| compound | space group | system | theory | calculated band gap [eV] | lab value |
|---|---|---|---|---|---|
| lanthanum copper oxyselenide | P4/nmm, tetragonal | (001) plane strained biaxially by -1.6% | WC | 1.5 | unstrained LaCuOSe (P4/nmm): band gap 2.8 eV (direct) |
| HfMoTe4 | - | atomically thin sheet, in-plane strain: +0.8%, biaxial | HSE06 | 0.0 | - |
| TaVO5 | P2_1/m, monoclinic | (010) plane strained biaxially by +3% | LAK | 2.1 | - |
| NbW2MoS8 | Pmm2 | -1% biaxial strain in the (010) plane | GFN1-xTB (tight binding) | 0.0 | - |